DFT results

| Formula | Case | Method | Remark | Result |
|---|---|---|---|---|
| aqueous cleavage of the Si-O bond of Si(OH)2-O in the ring Si(OH)2O(SiH2O)3 (a cluster model of SiO2) by F⁻ with NH4⁺ | 3 further explicit waters, etchant at 1 mol/L, its parts already together, associative path | PBE0-D3(BJ)/SMD//B3LYP-D4 | this method missed its lab check | Gibbs energy of the reactant complex relative to the separated reactants (25 °C) 8.5 kJ/mol; Gibbs energy of the first transition state relative to the separated reactants (Si-F forms, 25 °C) 41.4 kJ/mol; Gibbs energy of the intermediate relative to the separated reactants (adduct, 25 °C) 27.0 kJ/mol; Gibbs energy of the second transition state relative to the separated reactants (Si-O breaks, 25 °C) 60.7 kJ/mol; Gibbs energy of the product complex relative to the separated reactants (25 °C) 21.8 kJ/mol |
| W-O bond breaking by HCl(aq) in WO3 modeled as a WO2(OH)-OWO2OH cluster | 3 further explicit waters, etchant at 1 mol/L, its parts already together, a path on which the metal first binds the new group | ωB97M-V/C-PCM//B3LYP-D4 | this method missed its lab check; includes the metal's uptake of water; the metal may hold too few waters; forms with a further bridge, which can be much lower, were left out | Gibbs energy of the reactant complex relative to the separated reactants (25 °C) -55.1 kJ/mol; Gibbs energy of the intermediate relative to the separated reactants (with the bond whole and a new group other than water on the metal, 25 °C) -93.3 kJ/mol; Gibbs energy of the second transition state relative to the separated reactants (W-O breaks, 25 °C) -42.6 kJ/mol; Gibbs energy of the product complex relative to the separated reactants (25 °C) -60.4 kJ/mol |